trigonal IrTeBr (P3m1) by r2SCAN+D4 -> density 8.55 g/cm3, energy above the convex hull of competing phases 38 meV per atom
elpasolite Cs2KInF6 (Fm-3m) by r²SCAN -> calculated VBM–CBM gap 6.58 eV